Within DFT-PBEsol, Sn5PdSb4 (I4/mmm) is found to have a DOS near E_F (about ±0.2 eV) of 0.568 states/eV per atom.
Within MS-B86bl, Ag4PdCa5 (P4/mmm) (+0.5% uniaxial strain along [100]) is found to have a DOS near E_F (about ±0.2 eV) of 0.571 states/eV per atom.